{"compound": "AgC₂N₃", "space_group": "Pnma", "system": "Mo replacing Ag, 1 out of 8", "method": "vdW-DF-C09", "remark": "doubtful: it includes the strain energy of another functional's geometry", "substitution energy [eV]": 2.42}